First-principles data

Q: What does PBE give for NbN in P6_3mc, no. 186?
A: The density of states N(E) averaged over approximately EF ± 0.2 eV is 0.290 states/eV per atom and the average Fermi velocity is 3.442 10⁵ m/s.

Task: estimate the PET-OMAD-S (machine-learned potential) result for AgZn2GaS4 in Pmn2_1, no. 31.
Answer: polycrystalline shear modulus in the Voigt-Reuss-Hill approximation 27.46 GPa, Young's modulus E in the Hill approximation 73.18 GPa, polycrystalline Poisson's ratio ν (Hill average) 0.332, longitudinal sound speed in the polycrystalline material 4.921 km/s, vt (polycrystal) 2.466 km/s and Debye temperature from elastic wave velocities 303.1 K

Task: estimate the LDA result for WV3Si2Ge2 in Pm, no. 6 (sheared by +4.5% between the [010] and [100] axes).
Answer: density of states N(E) averaged over approximately EF ± 0.2 eV 0.629 states/eV per atom

Q: What does PET-OMat-S (machine-learned potential) give for CoFe2O4 in Fd-3m (-2% biaxial strain in the (001) plane)?
A: The energy relative to the unstrained structure is 5.313 meV per atom and the average in-plane stress (tensile positive) is -3.928 GPa.

Q: What does PET-MAD-S 1.6 (machine-learned potential) give for ZrNbN2 in P4/mmm, no. 123 (+1.5% axial strain along [100] at fixed cross-section)?
A: The energy relative to the unstrained structure is 2.922 meV per atom and the applied uniaxial stress (σ > 0 for tension) is 5.293 GPa.

Task: estimate the PET-OMat-S (machine-learned potential) result for CoPt2Ni in P3m1, no. 156 (+3% equibiaxial strain in (0001)).
Answer: energy relative to the unstrained structure 26.07 meV per atom and average in-plane stress (tensile positive) 9.447 GPa

Q: What does PBE give for ZrTi2Co3P3 in Ima2, no. 46?
A: The net spin moment is 0.00 μB per atom.

Task: estimate the PET-OMAD-S (machine-learned potential) result for PbSi5Ge5C in Cm, no. 8 (remark: without LO-TO splitting).
Answer: maximum zone-center phonon frequency (no LO-TO splitting) 765 1/cm

Task: estimate the MACE-MPA-0 (machine-learned potential) result for Ca2Sn2Se3Te3 in Cm, no. 8 (remark: doubtful: it relaxed to a cell whose proportions differ from the given one's by over 8%).
Answer: cell volume per atom 31.7 Å^3/atom

Task: estimate the PBE result for Hf3Zr2N5 in C2/m, no. 12 (+1.5% equibiaxial strain in (001)).
Answer: density of states N(E) averaged over approximately EF ± 0.2 eV 0.339 states/eV per atom, energy relative to the unstrained structure 8.104 meV per atom and average in-plane stress (tensile positive) 7.358 GPa

Task: estimate the WC result for KLaHf2O6 in Amm2, no. 38 (remark: doubtful).
Answer: harmonic average of the effective mass of holes over crystal directions 1.380 m0

Q: What does LDA give for TaNbC2 in Fd-3m, no. 227?
A: The calculated density is 11.40 g/cm³, the average distance from each atom to its closest neighbor is 2.210 Å and the a is 8.855 Å.

Q: What does MACE-MPA-0+D3(BJ) (machine-learned potential) give for CdZn5S4Se2 in P3m1, no. 156?
A: The lowest q = 0 optical phonon frequency ν_opt (minus sign if imaginary) is 29.21 1/cm.

Q: What does GW (G0W0@PBE) give for SnSiO4 in Cmmm, no. 65 (+1.6% equibiaxial strain in (100))?
A: The computed minimum direct band gap is 3.323 eV.

Task: estimate the PBE+U result for HgFeO2 in Fddd, no. 70.
Answer: net spin moment 0.00 μB per atom

Q: What does LDA give for β-Zn2V2O7 (P = 6 GPa)?
A: The harmonic average of the effective mass of holes over crystal directions is 2.215 m0.